First-principles data

## BaAg2As2 (I4/mmm), +1.6% uniaxial strain along [001]
PBEsol results
calculated bandgap: 0.00 eV